DFT results

Fe (Fm3̄m, cubic), (111) surface plane, 7.9 Å thick by HSE06 (remark: doubtful) => net magnetization 2.87 μ_B/atom
MoMn2Ga (Fm-3m) by BEEF-vdW (remark: doubtful) => net magnetization 1.25 μ_B/atom
CaLa₂Ir, thin film exposing the (112̄0) face, ≈8-Å-thick layer with the outermost Ca substituted by Y, indices in the ordered crystal's lattice basis by PBEsol (remark: doubtful) => net magnetization 0.18 μ_B/atom
NiCu₅ (P3̄m1, trigonal), (112̄0) surface plane, 6.3 Å thick by HSE12s => net magnetization 0.17 μ_B/atom
CrMnAl2 (P4mm), (110) surface, 4.1 Å film by PBEsol+SOC => net magnetization 0.11 μ_B/atom
Co₃Ni₈ (C2/m, monoclinic) by LDA => net magnetization 0.89 μ_B/atom
NbFe2Te3 (P21/m), sheet, 2 layers by rVV10 => net magnetization 0.72 μ_B/atom
Fe₃N₂ (Pnma, orthorhombic), (001) surface plane, 5.5 Å thick by HSE06 (remark: doubtful: the cells may be in different spin or electronic states, so their differences needn't come from the stated change) => net magnetization 2.13 μ_B/atom